Q: What does HSE06 give for tetragonal Mg1 Pb3 S4 (space group P4/mmm)?
A: The lattice constant a is 4.136 Å, the lattice parameter c is 11.58 Å, the mass per unit volume is 6.490 g/cm³, the mean distance to the closest neighbouring atom is 2.728 Å, the smallest first-neighbour distance of magnesium is 2.574 Å and the longest Mg–X distance (X = first-shell neighbor) is 2.925 Å.

Task: estimate the r²SCAN result for triclinic Mg4 O8 Sn1 Ti1 (space group P1̄).
Answer: lattice constant a 5.695 Å, b lattice parameter 6.004 Å, lattice parameter c 6.004 Å, mass per unit volume 3.837 g/cm³, mean distance to the closest neighbouring atom 1.957 Å and smallest first-neighbour distance of oxygen 1.943 Å